DFT results

Task: estimate the r2SCAN+rVV10 result for the reaction Hf-N-H* + WF6 → Hf-N-WF5* + HF (next cycle's ligand exchange; following N-H* + HfCl4 → N-HfCl3* + HCl and then N-HfCl3* + NH3 → N-HfCl2(NH2)* + HCl and then N-HfCl2(NH2)* + NH3 → N-HfCl(NH2)2* + HCl and then N-HfCl(NH2)2* + NH3 → N-Hf(NH2)3* + HCl; the grafted Hf is bonded to one N and two NH2 of the surface) on β-phase Si3N4(0001) with surface group densities of 6.0 nm⁻² (NH2) and 6.0 nm⁻² (NH) (1.50 nm² surface cell) (remark: this method missed its lab check on barriers; other bonds change too).
Answer: barrier height with respect to an intermediate 0.98 eV, saddle-point energy relative to the separated reactants -1.58 eV and reverse barrier from an intermediate 0.89 eV

Q: What does rev-vdW-DF2//r2SCAN+rVV10 give for the reaction WCl5 → WCl4* + Cl* on amorphous SiO2 with 4.1 OH/nm² (1.45 nm² supercell) (remark: r2SCAN+rVV10 missed its lab check on barriers; one patch of a glass that a learned potential made; the slab has a lower form)?
A: The activation energy from the adsorbed state is 2.92 eV and the E_TS − E(separated reactants) is 1.94 eV.